First-principles data

crystal & symmetry & method & average interband ε₂ between 800 and 2500 nm \\
\hline
IrPtIn2 & P4/mmm & r2SCAN & 18 \\
Hf2InP & R3m & r2SCAN & 26 \\
Ti3NiIr2In2Ga & Amm2 & r2SCAN & 30 \\
W2RhPt2 & C2/m & r2SCAN & 59 \\
Sr2Ru7B8 & P4_2/m & r2SCAN & 18 \\
La2Ir2Ge & C2/c & r2SCAN & 34 \\
La4RhIr2 & C2/m & r2SCAN & 22 \\
TiVSi2As2 & P4mm & r2SCAN & 18 \\
Ca7Ag3N2 & Cmmm & r2SCAN & 13 \\
Ti2TaSi2 & P4/mbm & r2SCAN & 34 \\
MnCo2Zn2 & R-3m & r2SCAN & 15 \\
VFe4Ga & Cmmm & r2SCAN & 33 \\
TiCoNiRh & Pmmm & r2SCAN & 26 \\
BaMg6Sn4 & P-6m2 & r2SCAN & 24 \\
Mn3Co4Sb & I4/mmm & r2SCAN & 22 \\
LaMnSi & P4/nmm & r2SCAN & 25 \\